DFT results

r2SCAN+rVV10 predicts that C4H10N2O10Zn (C2/c, monoclinic) has an electron density-of-states effective mass of 14 m_0, a NC (300 K) of 1.3e+21 per cm³, a ΔE to next CB of 0.00 eV, an effective mass of holes of 9.0 m_0, a valence-band density-of-states effective mass of 6.1 m_0 and a NV (300 K) of 3.7e+20 per cm³.